Simulation summary

Q: What does r2SCAN+rVV10 give for Li2ZrF6(10-10) [P-31m] covered by Al(110) [Fm-3m] (remark: this method failed a lab check: work of separation)?
A: The work of separation W_sep is 0.219 J/m^2.

Q: What does r2SCAN+rVV10 give for NaBiO3(0001) [R-3] covered by Al2O3(0001) [R-3c]?
A: The work of separation W_sep is 1.21 J/m^2, the shortest nearest-neighbor distance across the interface is 1.91 angstrom and the interface dipole barrier is 2.34 eV.

Q: What does r2SCAN+rVV10 give for C2/m Ga2O3(100) on P-4m2 AlInP2(100) [zincblende (110)]?
A: The work of separation W_sep is 0.756 J/m^2, the shortest nearest-neighbor distance across the interface is 1.84 angstrom and the interface dipole barrier is -0.606 eV.

Task: estimate the r2SCAN+rVV10 result for La(111) deposited on YOF(0001) (rhombohedral oxyfluoride type) (remark: this method failed a lab check: a work of adhesion's change between two substrates).
Answer: work of separation W_sep 0.840 J/m^2, adhesion work (no more than twice the surface energy of the metal) 0.841 J/m^2 and wetting angle θ 90.7 °

Task: estimate the r2SCAN+rVV10 result for RbLaO2(0001) [R-3m] covered by InSb(110) [F-43m], coincidence cell 2.
Answer: work of separation W_sep 0.288 J/m^2, shortest nearest-neighbor distance across the interface 3.60 angstrom and interface dipole barrier 2.25 eV

Q: What does r2SCAN+rVV10 give for Al(100) [Fm-3m] covered by SrNbO3(010) [Pnma]?
A: The work of separation W_sep is 1.93 J/m^2, the shortest nearest-neighbor distance across the interface is 1.93 angstrom and the ΔΦ (SrNbO3 relative to Al) is -2.43 eV.

Q: What does r2SCAN+rVV10 give for KInTe2(211) [I4/mcm] covered by CdTe(100) [F-43m]?
A: The work of separation W_sep is 0.352 J/m^2, the shortest nearest-neighbor distance across the interface is 2.89 angstrom and the interface dipole barrier is 1.04 eV.

Task: estimate the r2SCAN+rVV10 result for Na2HgO2(001) [I4/mmm] covered by NaBr(100) [Fm-3m].
Answer: work of separation W_sep 0.243 J/m^2, shortest nearest-neighbor distance across the interface 2.33 angstrom and interface dipole barrier 0.792 eV

Task: estimate the r2SCAN+rVV10 result for HgCdTe2(100) [P-4m2] [zincblende (110)] covered by AlF3(01-12) [R-3c].
Answer: work of separation W_sep 0.308 J/m^2, shortest nearest-neighbor distance across the interface 2.36 angstrom and interface dipole barrier 1.03 eV

Q: What does r2SCAN+rVV10 give for Ga2Se3(010) [Cc] covered by BeTe(110) [F-43m], coincidence cell 2?
A: The work of separation W_sep is 0.196 J/m^2, the shortest nearest-neighbor distance across the interface is 2.25 angstrom and the interface dipole barrier is 0.0542 eV.

Q: What does r2SCAN+rVV10 give for Sr3BiN(100) [Pm-3m] covered by RbI(100) [Fm-3m]?
A: The work of separation W_sep is 0.410 J/m^2, the shortest nearest-neighbor distance across the interface is 2.90 angstrom and the interface dipole barrier is -0.535 eV.

Task: estimate the r2SCAN+rVV10 result for PbBrF(001) [P4/nmm] covered by Ag(100) [Fm-3m] (remark: this method failed a lab check: work of separation).
Answer: work of separation W_sep 0.444 J/m^2